DFT results

## Hf0.5Zr0.5O2:Sn (polar orthorhombic, Pca2_1) with Sn on 6.25% of cation sites and 1.56% of O sites vacant, the vacancies uncompensated, all stresses relaxed to zero, one SQS model Hf15Zr15Sn2O63, homogeneous (not domain-wall) switching with polar and spacer layers swapped
PBEsol results
remark: not checked against measurements
energy of the reversed state relative to the start, with the dopants left in place: 18.6 meV per formula unit
spontaneous polarization (half the charge switched along c): 50.7 μC/cm²

## β-Ga2O3 [C2/m], F on O's site next to a vacancy of Ga, charge +1, spin 3/2, on the Ga site with 4 O at a mean 1.84 Å and the O site with 3 Ga at a mean 1.91 Å, about Cs symmetry, nucleus: Ga with 6 O at 1.91 to 2.12 Å, 4.51 Å from the atom with the most spin
DD-PBE0 on HSE06 geometries results
remark: the ground state is unsure; the isotropic part lacks core polarization
isotropic ⁶⁹Ga hyperfine coupling a: -26.8 MHz
axial ⁶⁹Ga hyperfine coupling b (A∥ = a + 2b): 0.43 MHz